Calculated properties

* amorphous oxide of In and Ga in the atomic ratio 1:2, Ga atom (bonded to 4 O; to 5 O without the defect; 3.70 Å from the defect) at interstitial H (charge +1; as a hydroxyl; nearest metals Ga at 2.4 Å, In at 2.6 Å, In at 2.7 Å, In at 2.9 Å and Ga at 3.1 Å): r²SCAN (remark: not checked against measurements; a learned potential made the glass; without the cell's charged background, about 0.2 eV higher per unit of positive charge; with the core hole its sign may differ) initial-state contribution to the Ga 1s binding energy shift from the average over Ga atoms in the defect-free film 0.21 eV, initial-state Ga 1s core-level binding energy shift relative to the same atom in the defect-free structure 0.05 eV
* β-silicon nitride, Al-for-Si substitution adjacent to a Hf-for-Si substitution, charge 0, spin 1/2, about Cs symmetry, nucleus: Hf with 5 N at 1.97 to 2.78 Å, part of the defect, 2.02 Å from the atom with the most spin: HSE (remark: the isotropic part lacks core polarization) ¹⁷⁷Hf A-tensor eigenvalue of smallest magnitude -15.8 MHz, intermediate-magnitude principal value of the ¹⁷⁷Hf hyperfine tensor -31.7 MHz, ¹⁷⁷Hf principal hyperfine coupling constant (largest in magnitude) -31.9 MHz
* Pca2₁ ZrO2 with 12.5% Sc on cation sites, compensated by vacancies on 3.12% of O sites, (001) thin film under -2% epitaxial strain, equal biaxial, one Zr28Sc4O62 SQS supercell, single-domain, Cartesian 1 along the longest lattice vector of the polar cell, 3 along +P with fluorite as the zero of polarization: GGA-PBEsol (remark: not checked against measurements; the polar phase is strongly distorted) elastic tensor component C11 330 GPa, elastic tensor component C22 408 GPa, elastic tensor component C33 413 GPa, elastic tensor component C23 160 GPa, elastic tensor component C13 97 GPa, elastic tensor component C12 191 GPa
* the reaction HI* + F* → HF* + I* on Mo(110) precovered with 10.7 F per nm², 1.12 nm² cell: RPBE//rev-vdW-DF2 (remark: not checked against measurements; an adsorbed state may be short-lived; the layer rearranges into a higher form than its reference, and a lower one may exist; the layer has a lower arrangement that the search missed) reaction energy for separately adsorbed reactants and products -1.07 eV
* ZnEt2 adsorbed on bare Ge(111), with adatoms and rest atoms (2×2), molecular adsorbate, areal density 0.60 nm⁻²: r²SCAN+rVV10 (remark: at best metastable, as a reacted form is lower in r2SCAN+rVV10) surface preparation energy (distortion to the adsorption geometry) 0.01 eV, distortion energy of the adsorbate, E_dist,ads 0.09 eV, ΔE_int of the deformed adsorbate and slab -0.80 eV, dispersion component of the adsorption energy from the nonlocal correlation functional -0.37 eV
* monoclinic gallium(III) oxide, Al-for-Ga substitution adjacent to a Mg-for-Ga substitution, charge +1, spin 1, on the Ga site with 6 O at a mean 2.00 Å and the Ga site with 6 O at a mean 2.00 Å, about C1 symmetry, nucleus: Ga with 4 O at 1.81 to 1.92 Å, 1.92 Å from the atom with the most spin: HSE (remark: the isotropic part lacks core polarization) smallest-magnitude principal value of the ⁶⁹Ga hyperfine tensor -36.7 MHz, intermediate-magnitude principal value of the ⁶⁹Ga hyperfine tensor -39.0 MHz, ⁶⁹Ga principal hyperfine coupling constant (largest in magnitude) -40.8 MHz
* cubic ZrN (zirconium mononitride) in Fm-3m, no. 225, (110)-oriented surface, 16.2 Å thick slab, stepped cleavage, 4.59 × 6.49 Å surface cell, N atom 1.50 Å below the topmost atom: r²SCAN (remark: r2SCAN probably overstates the clean faces' magnetism) QTAIM atomic charge -1.85 e, d_min(N-Zr) 2.076 Å, atomic moment μ_at 0.00 Bohr magnetons
* reaction HF + GeF2(OH)(SiH3) → GeF3(OH) + SiH4 in aqueous solution, 1 mol dm⁻³ in pure water, undissociated forms, no explicit solvent: PBE0-D3(BJ)/SMD//B3LYP-D4 (remark: checked against only a few measurements; the continuum hydrates HF too weakly) reaction free energy at 25 °C -1.9 kJ/mol
* InP (indium(III) phosphide), N-for-P substitution adjacent to antisite P on the In sublattice, charge +1, spin 1/2, about C3v symmetry, nucleus: In with 4 P at 2.55 to 2.56 Å, 4.43 Å from the atom with the most spin, mean of 3 alike: HSE (remark: this charge is never the stable one) Voronoi atomic spin population ρ -0.001 electrons, atomic p spin population ρ_p (PAW sphere) -0.001 electrons
* CO* elimination from Ir(acac)(CO)2* to Ir(acac)(CO)* on Ir(111) precovered by 7.4 O per nm², 1.61 nm² cell, acac: acetylacetonate: rev-vdW-DF2 change in forward activation energy on including zero-point energy -0.01 eV
* a-In–Ga–Zn–O with cation ratio In:Ga:Zn = 1:1:2, Zn atom (neighbours O at 1.89, 1.91, 1.98 and 2.38 Å; nearest metal Ga at 2.79 Å; 2.49 Å from the defect) at an O vacancy (charge +2; the missing O was bonded to 4 Zn; nearest metals Zn at 2.2 Å, Zn at 2.5 Å, Zn at 2.6 Å, Ga at 3.3 Å and Ga at 3.6 Å): HSE06 ΔSCF on r²SCAN geometries (remark: not checked against measurements; a learned potential made the glass; without the cell's charged background, about 0.2 eV higher per unit of positive charge) Zn 2p core-level binding energy shift relative to the Zn average in the defect-free film 1.01 eV
* Si0.5Ge0.5(100) passivated with OH on the Si end and H on the Ge end of every dimer, switching sides from one dimer to the next in the row, C atom (in C4F6; bonded to 2 F and C) of reacted hexafluorobutadiene (inserted into a surface Ge-Si bond), surface coverage 0.82 nm⁻²: r²SCAN ΔSCF on r²SCAN+rVV10 geometries (remark: not checked against measurements; one random arrangement of the alloy; other products may be lower; less sure, as electrons probably drifted into a level that the hole pulls down) C 1s core-electron binding energy shift (ΔCEBE) relative to C bound to 2 F and C in an isolated C4F6 molecule -2.19 eV, relaxation contribution to the C 1s chemical shift, referenced to carbon bonded to 2 F and one C in the free C4F6 molecule -1.76 eV
* InGaZnO4 (R3m) with W on 4% of the Ga sites (4.9×10²⁰ cm⁻³), crystal with Ga and Zn in separate layers, periodic array of neutral dopants, at the undoped r2SCAN lattice, site symmetry 3m, no spin-orbit coupling: LAK on r²SCAN geometries (remark: not checked against measurements; another form is close in energy, and other methods may prefer it) electron–dopant coupling strength (RMS matrix element × cell volume, Δk = 0.50 Å⁻¹, 0.80 eV from the CB edge) 8 eV Å³
* MgZnO2 (Pmc21) with Ta replacing 6.25% of the Zn atoms, i.e. 1.3×10²¹ Ta atoms per cm³, ordered alloy, periodic neutral dopants, undoped r2SCAN lattice, site symmetry m, no SOC: TASK on r²SCAN geometries (remark: not checked against measurements; another form is close in energy, and other methods may prefer it; dopant states pin the Fermi level, so the carrier count is an estimate) host-core-aligned shift of the valence band maximum (VBM) with doping -0.052 eV, band-unfolding weight of the VBM state 79 %, tantalum character of the valence band edge 0.1 %, CBM energy of the doped crystal relative to the pristine CBM, after alignment at the host cores 0.467 eV, unfolded weight at the conduction band edge E_c 59 %, CBM weight on Ta 13 %
* amorphous Ga-Zn oxide (Ga:Zn = 2:1), O atom (bonded to 2 Ga and 1 Zn; 2.85 Å from the defect) at an O vacancy (charge 0; the missing O was bonded to 2 Ga and 1 Zn; nearest metals Ga at 1.4 Å, Ga at 1.6 Å, Zn at 2.4 Å, Ga at 3.1 Å and Ga at 3.3 Å): r²SCAN (remark: not checked against measurements; a learned potential made the glass; with the core hole its sign may differ) initial-state contribution to the O 1s binding energy shift from the average over O atoms in the defect-free film -0.31 eV, initial-state O 1s core-level binding energy shift relative to the same atom in the defect-free structure -0.32 eV
* substrate-free film of 6 cation layers cut parallel to (0001) from a wurtzite-type ZnO crystal (P63mc), (2×2) cell, F⁻(ads) on the + face, H⁺(ads) on the − face, 1 of each per 36 Å²: r²SCAN+rVV10 (remark: not checked against measurements) mean cation–F bond length for 3-coordinate F on the positively polarized surface 2.18 Å, mean Bader charge q_B of μ_3-F at the surface on the positive side of the polarization -0.79 e, mean cation–O bond length for 4-coordinate O on the positively polarized surface 1.97 Å, mean Bader charge q_B of μ_4-O at the surface on the positive side of the polarization -1.26 e
* GB diffusion of H in the Σ5 (310)[001] symmetric tilt GB of fcc Au: r²SCAN (remark: this method missed its lab check) E_m of interstitial H along [001] 0.13 eV, E_m of interstitial H along [1-30] 0.25 eV
* HfHCl2* → HfCl2* + H* on Hf/N-terminated HfN(100): rev-vdW-DF2 (remark: this method missed its lab check) intrinsic activation energy of the surface step, from the adsorbed reactant 0.78 eV
* SiBr3CH3 adsorbed on Si-terminated ZrSi2(021) (axes c < a < b): detailed balance with unit sticking on rev-vdW-DF2 (remark: this method missed its lab check on binding energies) log₁₀ of the desorption rate coefficient in s⁻¹ at 200 °C 12.0, log₁₀ of the desorption rate coefficient in s⁻¹ at 300 °C 12.7, log₁₀ of the desorption rate coefficient in s⁻¹ at 400 °C 13.2
* gaseous PH2(OtBu), name: (tert-butoxy)phosphine: binary-encounter-Bethe (BEB) theory on G0W0 levels//ωB97X-D3(BJ) (remark: not checked against measurements) ⟨σ_ion v⟩ for Maxwellian electrons at kT_e = 2 eV 3.6e-16 m³/s, ⟨σ_ion v⟩ for Maxwellian electrons at kT_e = 3 eV 3.1e-15 m³/s, ⟨σ_ion v⟩ for Maxwellian electrons at kT_e = 5 eV 2.1e-14 m³/s, ⟨σ_ion v⟩ for Maxwellian electrons at kT_e = 10 eV 1.2e-13 m³/s
* gaseous CuBr2, name: copper dibromide: binary-encounter-Bethe (BEB) theory on G0W0 levels//ωB97X-D3(BJ) (remark: not checked against measurements) peak value of the total electron ionisation cross-section Q_ion 11.1 Å², electron ionization (EI) cross-section peak energy 72 eV
* the aqueous cleavage of the Si-N bond of SiF3-NHSiH3 (a cluster model of silicon nitride) by HF, 2 further explicit waters, etchant at 1 mol/L, associative path: DLPNO-CCSD(T)/CBS//B3LYP-D4 plus ωB97M-V/SMD solvation (remark: this method missed its lab check) ΔG_PC relative to isolated reactants (T = 25 °C) -53.8 kJ/mol
* an extra Al atom in amorphous HfAl2O5, Fermi level at mid-gap: HSE06 on r²SCAN geometries (remark: not checked against measurements; a learned potential made the glass) most stable charge state 3 e
* amorphous HfOF2, reaction Hf(py)* + pyridine(g) → Hf(py)2* (py = pyridine) at a top Hf atom (originally bonded to 6 F), 1.39 nm² cell: rev-vdW-DF2//r²SCAN+rVV10 (remark: not checked against measurements; a state may be metastable; one site of one small amorphous model) ligand-uptake reaction energy -1.43 eV